cubic gallium arsenide, V_Ga–Te_As pair, charge 0, spin 1, about C3v symmetry, nucleus: As with 3 Ga at 2.44 to 2.46 Å, with the most spin, mean of 3 alike | HSE (remark: the ground state is unsure; probably depends on the cell's size; rough, as it's sensitive to the k-mesh) | quadrupole coupling eQVzz/h of ⁷⁵As 54.7 MHz | field-gradient asymmetry η 0.24